DFT results

Compound; System; Functional; Remark; Result
bare TiN (100) substrate; "surface Ti atom (bonded to 5 N, and to Cl of the adsorbate; level with the adsorbate-free surface's top heavy atom; one of 2 alike) beside the adsorbed product of the step TiCl4 → TiCl3* + Cl*, adsorbed at a surface density of 0.86 × 10¹⁴ per cm²"; PBEsol ΔSCF on r2SCAN+rVV10 geometries; "its lab check passed, but had no case like this; not fully relaxed in its magnetic state; its calibration, in a metal, may not carry over; the product may have lower forms"; core-level Ti 2p3/2 binding energy (from the Fermi level, calibrated to one measured line) 454.85 eV
bare C54-TiSi2(001); "surface Ti atom (bonded to 8 Si, and to Cl and Si of the adsorbate; level with the adsorbate-free surface's top heavy atom; one of 2 alike) beside intact adsorbed SiCl2, coverage 0.64 per nm²"; RPBE ΔSCF on r2SCAN+rVV10 geometries; "its lab check passed, but had no case like this; the thin slab distorts; the surface is metastable, as it has a lower form; its calibration, in a metal, may not carry over; at best metastable, as a reacted form is lower"; core-level Ti 2p3/2 binding energy (from the Fermi level, calibrated to one measured line) 453.84 eV
fluorinated anatase TiO2(101), with 5.2 terminal F and 5.2 bridging F per nm²; "surface Ti atom (bonded to 4 O and F, and to I of the adsorbate; 1.7 Å below the adsorbate-free surface's top heavy atom) beside reacted SiH2I2 (split into FH2ISi (with F from the slab, with no bond to the surface) and I (on Ti)), coverage 0.86 per nm²"; HSE06 ΔSCF on r2SCAN+rVV10 geometries; "its lab check passed, but had no case like this; its calibration, in a metal, may not carry over; other products may be lower; less sure, as electrons probably drifted into a level that the hole pulls down; less sure for a transition metal in a compound"; core-level Ti 2p3/2 binding energy (from the vacuum level of the adsorbate-free surface, calibrated to one measured line) 465.04 eV